wurtzite AlN (P63mc), Sc on Al's site next to interstitial H, charge 0, spin 1/2, about Cs symmetry, nucleus: N with 3 Al at 1.86 to 1.87 Å and 1 Sc at 2.05 Å, 2.44 Å from the atom with the most spin, mean of 2 alike; r²SCAN on HSE06 geometries (remark: this charge is never the stable one); quadrupolar coupling constant CQ for nitrogen-14: -0.89 MHz; spin density integrated over the atom's Voronoi cell: 0.039 electrons